DFT (r2SCAN) gives an O atom (bonded to 4 In; 2.58 Å from the defect) at interstitial H (charge -1; as a hydroxyl; nearest metals Zn at 2.5 Å, In at 2.6 Å, In at 2.6 Å, In at 3.0 Å and In at 3.3 Å) in amorphous InGaZnO_x (In/Ga/Zn molar ratio 10/1/1) (remark: such values missed their lab check; a learned potential made the glass; it may ionize in a larger cell; metals trap two of the electrons, and in HSE06 such forms are almost never as stable as charge +1) a ¹⁷O C_Q of 1.64 MHz and an electric-field-gradient (EFG) asymmetry η of 0.46.
LAK on r2SCAN geometries predicts that an O atom (bonded to 1 In, 2 Ga and 1 Zn; 3.64 Å from the defect) at interstitial H (charge -1; as a hydroxyl; nearest metals Zn at 2.6 Å, Ga at 2.6 Å, In at 2.8 Å, Ga at 2.9 Å and Zn at 3.3 Å) in amorphous In-Ga-Zn oxide (In:Ga:Zn = 3:2:1) (remark: such values missed their lab check; a learned potential made the glass; metals trap two of the electrons, and in HSE06 such forms are almost never as stable as charge +1; includes a lasting rearrangement of the glass) has a ¹⁷O C_Q of 3.01 MHz.
LAK on r2SCAN geometries predicts that an O atom (bonded to 3 Ga; 2.93 Å from the defect) at an O vacancy holding one H (charge +1; as H on metal; the missing O was bonded to 3 Ga; nearest metals Ga at 1.8 Å, Ga at 2.0 Å, Ga at 2.3 Å, Ga at 3.1 Å and Ga at 3.2 Å) in glassy Ga₂O₃ (remark: such values missed their lab check; a learned potential made the glass) has a ¹⁷O C_Q of 5.94 MHz.
LAK on r2SCAN geometries predicts that an O atom (bonded to 1 In, 1 Ga and 1 Zn; to 1 In, 2 Ga and 1 Zn without the defect; 2.74 Å from the defect) at an O vacancy (charge +2; the missing O was bonded to 2 Ga and 1 Zn; nearest metals Zn at 1.9 Å, Ga at 2.1 Å, Ga at 2.7 Å, In at 3.6 Å and Ga at 3.8 Å) in glassy InGaZnO₄ (remark: such values missed their lab check; a learned potential made the glass; includes a lasting rearrangement of the glass) has a ¹⁷O C_Q of -3.16 MHz.
DFT (r2SCAN) gives an O atom (bonded to 1 In, 1 Ga and 2 Zn; 3.15 Å from the defect) at interstitial H (charge -1; as H on metal; nearest metals In at 1.9 Å, In at 2.1 Å, In at 2.9 Å, In at 3.2 Å and In at 3.7 Å) in amorphous InGaZnO_x (In/Ga/Zn molar ratio 3/1/1) (remark: such values missed their lab check; a learned potential made the glass; usually not the lowest form at this charge; includes a lasting rearrangement of the glass; the sign means little, as η is near 1) a ¹⁷O C_Q of -2.45 MHz and an electric-field-gradient (EFG) asymmetry η of 0.98.
LAK on r2SCAN geometries gives an O atom (bonded to 1 In, 1 Ga and 1 Zn; 3.27 Å from the defect) at interstitial H (charge -1; as H on metal; nearest metals Ga at 1.6 Å, In at 2.1 Å, Ga at 2.9 Å, Ga at 3.3 Å and Ga at 3.7 Å) in amorphous InGaZnO_x (In/Ga/Zn molar ratio 2/1/1) (remark: such values missed their lab check; a learned potential made the glass; usually not the lowest form at this charge; includes a lasting rearrangement of the glass) a ¹⁷O C_Q of 5.54 MHz.
HSE06 on r2SCAN geometries gives an O atom (bonded to 2 In, 1 Ga and 1 Zn; 2.79 Å from the defect) at interstitial H (charge +1; as a hydroxyl; nearest metals Zn at 2.6 Å, In at 2.8 Å, Zn at 2.8 Å, In at 2.9 Å and Ga at 3.0 Å) in amorphous InGaZnO_x (In/Ga/Zn molar ratio 5/1/3) (remark: such values missed their lab check; a learned potential made the glass; includes a lasting rearrangement of the glass) a ¹⁷O C_Q of -2.56 MHz.
DFT (r2SCAN) predicts that an O atom (bonded to 3 In and 1 Ga; 3.63 Å from the defect) at interstitial H (charge -1; as a hydroxyl; nearest metals In at 2.6 Å, In at 2.7 Å, Ga at 2.9 Å, Ga at 3.0 Å and Ga at 3.2 Å) in amorphous In-Ga mixed oxide with a molar In-to-Ga ratio of 1:2 (remark: such values missed their lab check; a learned potential made the glass; metals trap two of the electrons, and in HSE06 such forms are almost never as stable as charge +1; includes a lasting rearrangement of the glass) has a ¹⁷O C_Q of 2.45 MHz and an electric-field-gradient (EFG) asymmetry η of 0.62.
LAK on r2SCAN geometries gives an O atom (bonded to 1 In and 2 Zn; 2.62 Å from the defect) at interstitial H (charge -1; as H on metal; nearest metals Zn at 1.6 Å, In at 1.9 Å, Zn at 2.7 Å, Zn at 2.8 Å and Zn at 2.8 Å) in amorphous In-Zn oxide (In:Zn = 1:2) (remark: such values missed their lab check; a learned potential made the glass; the structure isn't a minimum in HSE06; usually not the lowest form at this charge; the sign means little, as η is near 1) a ¹⁷O C_Q of 3.76 MHz.
LAK on r2SCAN geometries predicts that an O atom (bonded to 1 In, 1 Ga and 1 Zn at 1.85 to 2.09 Å) in amorphous InGaZnO_x (In/Ga/Zn molar ratio 1/3/2) (pristine structure from quench run 2) (remark: such values missed their lab check; a learned potential made the glass) has a ¹⁷O C_Q of 4.19 MHz.
DFT (r2SCAN) predicts that an O atom (bonded to 1 In and 3 Zn; 3.02 Å from the defect) at interstitial H (charge -1; as H on metal; nearest metals Zn at 1.7 Å, Zn at 1.8 Å, In at 2.2 Å, Zn at 3.3 Å and Zn at 3.3 Å) in amorphous In-Zn mixed oxide with a molar In-to-Zn ratio of 1:1 (remark: such values missed their lab check; a learned potential made the glass; usually not the lowest form at this charge; includes a lasting rearrangement of the glass) has a ¹⁷O C_Q of -1.79 MHz and an electric-field-gradient (EFG) asymmetry η of 0.48.
LAK on r2SCAN geometries gives an O atom (bonded to 2 In and 1 Ga; 3.73 Å from the defect) at interstitial H (charge -1; as H on metal; nearest metals In at 1.8 Å, In at 1.9 Å, Ga at 2.8 Å, Ga at 3.0 Å and Ga at 3.7 Å) in amorphous In-Ga mixed oxide with a molar In-to-Ga ratio of 3:1 (remark: such values missed their lab check; a learned potential made the glass; usually not the lowest form at this charge) a ¹⁷O C_Q of 5.40 MHz.
LAK on r2SCAN geometries predicts that an O atom (bonded to 3 In at 2.02 to 2.16 Å) in amorphous In-Ga mixed oxide with a molar In-to-Ga ratio of 1:1 (pristine structure from quench run 1) (remark: such values missed their lab check; a learned potential made the glass) has a ¹⁷O C_Q of 5.76 MHz.
DFT (r2SCAN) gives an O atom (bonded to 2 In, 1 Ga and 1 Zn; 2.54 Å from the defect) at an O vacancy holding one H (charge +1; as H on metal; the missing O was bonded to 2 In, 1 Ga and 1 Zn; nearest metals Ga at 2.0 Å, Zn at 2.2 Å, In at 2.4 Å, In at 2.6 Å and In at 2.8 Å) in amorphous InGaZnO_x (In/Ga/Zn molar ratio 4/1/1) (remark: such values missed their lab check; a learned potential made the glass) a ¹⁷O C_Q of 2.58 MHz and an electric-field-gradient (EFG) asymmetry η of 0.88.
HSE06 on r2SCAN geometries gives an O atom (bonded to 1 In and 2 Ga; 3.14 Å from the defect) at interstitial H (charge -1; as a hydroxyl; nearest metals Ga at 2.3 Å, Zn at 2.5 Å, Zn at 2.5 Å, Zn at 2.5 Å and Ga at 2.6 Å) in amorphous In-Ga-Zn oxide (In:Ga:Zn = 4:2:3) (remark: such values missed their lab check; a learned potential made the glass; it may ionize in a larger cell; metals trap two of the electrons, and in HSE06 such forms are almost never as stable as charge +1) a ¹⁷O C_Q of -4.33 MHz.
HSE06 on r2SCAN geometries gives an O atom (bonded to 2 Ga and 1 Zn; 3.12 Å from the defect) at interstitial H (charge +1; as a hydroxyl; nearest metals Zn at 2.4 Å, Ga at 2.6 Å, Ga at 2.6 Å, Zn at 2.8 Å and Zn at 2.8 Å) in amorphous Ga-Zn mixed oxide with a molar Ga-to-Zn ratio of 5:1 (remark: such values missed their lab check; a learned potential made the glass) a ¹⁷O C_Q of 6.08 MHz.
HSE06 on r2SCAN geometries gives an O atom (bonded to 1 Ga and 3 Zn; 3.21 Å from the defect) at an O vacancy holding two H (charge +2; as one H on metal and a hydroxyl; the missing O was bonded to 3 In and 1 Zn; nearest metals Zn at 1.9 Å, In at 2.0 Å, In at 2.3 Å, In at 2.9 Å and Zn at 3.7 Å) in amorphous InGaZnO_x (In/Ga/Zn molar ratio 1/1/2) (remark: such values missed their lab check; a learned potential made the glass; the sign means little, as η is near 1) a ¹⁷O C_Q of -2.30 MHz.
DFT (r2SCAN) predicts that an O atom (bonded to 4 Zn; 3.29 Å from the defect) at an O vacancy holding two H (charge +2; as one H on metal and a hydroxyl; the missing O was bonded to 1 In and 3 Zn; nearest metals Zn at 1.9 Å, Zn at 1.9 Å, In at 2.4 Å, Zn at 2.5 Å and Zn at 3.0 Å) in amorphous In-Zn oxide (In:Zn = 1:3) (remark: such values missed their lab check; a learned potential made the glass) has a ¹⁷O C_Q of 0.85 MHz and an electric-field-gradient (EFG) asymmetry η of 0.68.
DFT (r2SCAN) predicts that an O atom (bonded to 3 Ga and 1 Zn at 1.91 to 2.15 Å) in amorphous InGaZnO_x (In/Ga/Zn molar ratio 1/2/1) (pristine structure from quench run 4) (remark: such values missed their lab check; a learned potential made the glass) has a ¹⁷O C_Q of -3.17 MHz and an electric-field-gradient (EFG) asymmetry η of 0.25.
DFT (r2SCAN) gives an O atom (bonded to 1 Ga and 3 Zn; 3.56 Å from the defect) at interstitial H (charge -1; as H on metal; nearest metals Zn at 1.6 Å, Zn at 2.7 Å, Zn at 2.8 Å, Zn at 3.0 Å and Zn at 3.2 Å) in amorphous Ga-Zn oxide (Ga:Zn = 1:5) (remark: such values missed their lab check; a learned potential made the glass; usually not the lowest form at this charge; includes a lasting rearrangement of the glass) a ¹⁷O C_Q of -2.55 MHz and an electric-field-gradient (EFG) asymmetry η of 0.83.
HSE06 on r2SCAN geometries gives an O atom (bonded to 2 Ga and 2 Zn; 2.68 Å from the defect) at interstitial H (charge -1; as H on metal; nearest metals Zn at 1.6 Å, Zn at 1.8 Å, Ga at 2.8 Å, Ga at 2.9 Å and Ga at 3.1 Å) in amorphous Ga-Zn mixed oxide with a molar Ga-to-Zn ratio of 1:2 (remark: such values missed their lab check; a learned potential made the glass; usually not the lowest form at this charge) a ¹⁷O C_Q of 2.71 MHz.
LAK on r2SCAN geometries gives an O atom (bonded to 4 Zn; 2.53 Å from the defect) at an O vacancy holding one H (charge -1; as H on metal; the missing O was bonded to 4 Zn; nearest metals Zn at 1.5 Å, Zn at 1.7 Å, In at 2.1 Å, Zn at 2.7 Å and Zn at 3.3 Å) in amorphous InGaZnO_x (In/Ga/Zn molar ratio 1/1/4) (remark: such values missed their lab check; a learned potential made the glass; it may ionize in a larger cell; metals trap two of the electrons, and in HSE06 such forms are almost never as stable as charge +1) a ¹⁷O C_Q of -1.18 MHz.
DFT (r2SCAN) predicts that an O atom (bonded to 2 In and 1 Ga at 1.81 to 2.08 Å) in amorphous InGaZnO_x (In/Ga/Zn molar ratio 3/1/2) (pristine structure from quench run 4) (remark: such values missed their lab check; a learned potential made the glass) has a ¹⁷O C_Q of 4.29 MHz and an electric-field-gradient (EFG) asymmetry η of 0.29.
r2SCAN with semicore states gives an O atom (bonded to 1 Ga and 3 Zn at 1.85 to 2.13 Å) in amorphous InGaZnO_x (In/Ga/Zn molar ratio 1/3/6) (pristine structure from quench run 4) (remark: such values missed their lab check; a learned potential made the glass) a ¹⁷O C_Q of 1.85 MHz.